Computed values

HSE06@PBE predicts that the (110) face of cubic BAs (thickness t = 20.4 Å) has an ionization potential of 5.42 eV.
PBEsol predicts that the (112̄0) face of TiAl (P6̄m2, #187) (thickness t = 8.5 Å) has a surface energy of 1.68 J/m².
WC predicts that a neutral Li interstitial defect (Liᵢ) in SnSiGe₂ (Pmm2, #25) (32-atom host supercell, chemical potentials taken from the elemental phases) (remark: doubtful: it includes the strain energy of another functional's geometry) has a defect formation energy of -0.08 eV.
optB88-vdW gives orthorhombic PtSi (Pnma, #62) a density of states within about 0.2 eV of the Fermi level of 0.236 states/eV per atom.
PBE+D3 gives the (010) face of Mg₄CdO₅ (Immm, #71) (thickness t = 4.4 Å) a calculated band gap of 2.32 eV.
vdW-DF-cx gives Bi4InSbTe9 (Cm) (remark: doubtful: it includes the strain energy of another functional's geometry) an energy of formation of -0.22 eV per atom.
SevenNet-l3i5 (machine-learned potential) gives LuZrPt₂Au₂ (Cm, #8) a volume of 19.1 Å³ per atom.
PBE gives the (110) face of tetragonal WSi₂ (I4/mmm, #139) (thickness t = 11.4 Å) a density of states within about 0.2 eV of the Fermi level of 0.509 states/eV per atom.